{"compound": "indium gallium zinc oxide", "space_group": "P2/m", "system": "complex formed by F in an interstitial position and a substitutional Al impurity at the Ga site, Ga and Zn ordered in rows, charge 0, spin 1/2, about C1 symmetry, nucleus: Ga with 5 O at 1.87 to 2.14 Å, 3.44 Å from the atom with the most spin", "method": "HSE", "remark": "the isotropic part lacks core polarization", "principal value of A(⁶⁹Ga) closest to zero [MHz]": -31.3, "middle principal value of A(⁶⁹Ga) by magnitude [MHz]": -33.2, "largest-magnitude principal value of the ⁶⁹Ga hyperfine tensor [MHz]": -34.5}
{"compound": "amorphous SiO2 on amorphous InGaZnO4", "system": "O atom (bonded to 1 H at 0.99 Å, 1 Ga at 1.89 Å, 1 In at 2.15 Å and 1 Zn at 2.27 Å; bonded to the added H; 1.4 Å into the amorphous InGaZnO4 from the interface) at an O vacancy with added 2 H (charge +2; 1.0 Å into the amorphous SiO2 from the interface) in a stack", "method": "HSE06 ΔSCF", "remark": "atoms' shifts narrowly missed their lab check; one small model of the interface; includes a wider rearrangement of the stack", "ΔEB(O 1s) relative to the same atom in the defect-free system [eV]": 2.07}
{"compound": "clean MgO(100)", "system": "reaction Mg* + 2 HCl(g) + 2 CO(g) → Mg vacancy holding 2 H + MgCl2(CO)2(g) at a top Mg atom (originally bonded to 5 O), surface area of 1.41 nm² per cell", "method": "rev-vdW-DF2//r2SCAN+rVV10", "remark": "not checked against measurements", "overall energy of reaction per atom etched [eV]": 0.22}
{"compound": "monoclinic HfO2", "space_group": "P21/c", "system": "Mo on Hf's site, charge -1, spin 3/2, about C1 symmetry, nucleus: O with 3 Hf at 2.12 to 2.24 Å and 1 Mo at 2.23 Å, 2.23 Å from the atom with the most spin", "method": "HSE", "oxygen-17 hyperfine interaction tensor eigenvalue closest to zero [MHz]": -1.29, "oxygen-17 hyperfine interaction tensor eigenvalue with the middle absolute value [MHz]": -4.86, "principal component of A(¹⁷O) with the largest absolute value [MHz]": -5.41, "core-polarization contribution to the ¹⁷O isotropic hyperfine coupling constant [MHz]": 1.04}
{"compound": "splitting of surface-bound SiH2Cl2 into surface-bound SiH2Cl and Cl on the Co/Si-terminated (100) face of CoSi already carrying 20.5 adsorbed cobalt atoms per square nanometer", "system": "in-plane cell area 1.17 nm²", "method": "optB88-vdW//rev-vdW-DF2", "remark": "the same calculation in rev-vdW-DF2 missed its lab check on clean surfaces' barriers; an adsorbed state may be short-lived; the saddle is mainly another motion than the bond's breaking; further bonds break past the saddle", "reverse activation barrier from the separately adsorbed products [eV]": 2.23}
{"compound": "methylated amorphous SiO2 (a model of SiOCH), with 2.8 Si-CH3 and 1.4 OH per nm²", "system": "1-hexene adsorbed, 1.45 nm² cell, gas at 10 Pa", "method": "transition-state theory on r2SCAN+rVV10", "remark": "not checked against measurements; one patch of a glass that a learned potential made; the slab may have a lower form", "log10 of the fractional coverage of physisorbed or chemisorbed intact molecules in equilibrium with the gas at 250 °C, not counting reactions": -7.3}
{"compound": "a-Si3N4 with 4.3 NH2/nm² and 4.3 NH/nm²", "system": "MoF6 adsorbed on a full inhibitor layer of acetic acid (bound by AcOH + NH2* → C2H3O2* + NH3; 4.3 per nm²), A = 1.16 nm² per cell", "method": "rev-vdW-DF2//r2SCAN+rVV10", "remark": "not checked against measurements; one patch of a glass that a learned potential made; the slab has a lower form", "molecular adsorption energy (negative if bound) [eV]": -0.44}
{"compound": "MoF6 adsorbed on bare Ru(0001)", "system": "coverage 0.99 per nm², intact", "method": "rev-vdW-DF2", "remark": "the same calculation in r2SCAN+rVV10 missed its lab check; at best metastable, as a reacted form is lower in r2SCAN+rVV10", "adsorption energy, defined as E(adsorbate/surface) − E(surface) − E(free adsorbate) [eV]": -1.58}
{"compound": "bare Ru(0001) as against amorphous SiO2 with 4.1 × 10¹⁴ OH/cm²", "system": "initial uptake of (2,4-dimethylpentadienyl)(ethylcyclopentadienyl)ruthenium after the inhibitor butanal (100 Pa; a full layer wherever it stays), precursor pressure of 10 Pa", "method": "transition-state theory on r2SCAN+rVV10 (no better than guessing on published processes)", "remark": "this method missed its lab check on sticking probabilities; first steps on ideal surfaces, not a film's selectivity; one patch of a glass that a learned potential made; the slab has a lower form; this approach missed its lab check on selectivity; uptake on Ru(0001) may be too high; uptake on SiO2 is rough", "orders of magnitude by which uptake on Ru(0001) is faster than on SiO2 at 250 °C": -2.7, "orders of magnitude by which uptake on Ru(0001) is faster than on SiO2 at 350 °C": -3.2}
{"compound": "clean molybdenum (110) surface", "system": "reaction SiH2(NEt2)2 → C8H21N2Si* + H* (by C-H scission; SiH2(NEt2)2 = bis(diethylamino)silane) at a full inhibitor layer of aniline (bound by aniline → C6H6N* + ½ H2; 2.6 per nm²), surface cell area 1.54 nm², p = 10 Pa", "method": "transition-state theory on optB88-vdW//r2SCAN+rVV10", "remark": "not checked against measurements; assumes that the H is carried off; with estimated vibrations", "common logarithm of the net per-site reaction rate in s⁻¹ at 150 °C, competition from other reactions ignored": -24.9, "common logarithm of the net per-site reaction rate in s⁻¹ at 250 °C, competition from other reactions ignored": -20.8, "common logarithm of the net per-site reaction rate in s⁻¹ at 350 °C, competition from other reactions ignored": -17.9}
{"compound": "elementary step MoO(NH)Cl2* → Mo(NH)Cl2* + O* on β-Mo2N(001) (Mo/N termination)", "method": "harmonic transition-state theory on optB88-vdW//rev-vdW-DF2", "remark": "the same calculation in rev-vdW-DF2 missed its lab check on barriers; the program warned about an electronic state", "log10 k_fwd (s⁻¹) at 200 °C": -4.2, "log10 k_fwd (s⁻¹) at 300 °C": -1.1, "log10 k_fwd (s⁻¹) at 400 °C": 1.2, "log10 of the reverse rate constant in s⁻¹ at 300 °C, per site at unit coverages": 6.3}
{"compound": "gaseous YH2⁻", "system": "singlet, anion of: yttrium dihydride", "method": "B2GP-PLYP-D3(BJ)//ωB97X-D3(BJ)", "ΔE(singlet → triplet) excluding zero-point energy [eV]": 0.44}
{"compound": "AlMe2Cl adsorbed on TiN(111), with a full layer of NH in the places of the next N", "system": "1.08 intact molecules per nm²", "method": "rev-vdW-DF2", "remark": "not checked against measurements; an idealized termination; a bond of the surface opens", "adsorption energy referenced to ½ [Me2AlCl]2 [eV]": -0.64}
{"compound": "3C-SiC", "space_group": "F-43m", "system": "Mg migration by the interstitial mechanism, path: the lowest for long-range travel, charge +2", "method": "GGA-PBEsol", "remark": "not checked against measurements", "lowest principal value of the elastic dipole difference, saddle point minus orientation-averaged ground state (positive = expansive) [eV]": -10.7, "middle eigenvalue of ΔP = P_saddle − ⟨P_ground state⟩, with ⟨ ⟩ the average over orientations (positive for lattice expansion) [eV]": 8.5, "maximum eigenvalue of the elastic dipole difference P_saddle − ⟨Pgs⟩, with ⟨ ⟩ the average over orientations (positive = expansive) [eV]": 8.5}
{"compound": "first intermediate in the aqueous cleavage of the Ge-O bond of Ge(OH)2F-OSiH3 (a cluster model of SiGe's oxide) by HF2⁻", "system": "3 further explicit waters, etchant at 1 mol/L, associative path; at this point: adduct", "method": "ωB97M-V/SMD//B3LYP-D4", "WBI(Ge–O_leaving)": 0.70, "net atomic charge of the germanium centre from intrinsic atomic orbitals [e]": 1.80, "leaving-oxygen IAO charge [e]": -0.98}
{"compound": "the (114)[1-10] symmetric tilt grain boundary in C11b WSi2", "method": "r2SCAN + Landauer transport", "remark": "this method missed its lab check on pure metals' clean boundaries; sensitive to the cell, as the crystal has few channels; may not be converged", "RA product [fΩ m²]": 7.04, "mean electron reflectivity [%]": 52.0, "Landauer conductance divided by cross-sectional area [×10¹⁵ S/m²]": 0.07386}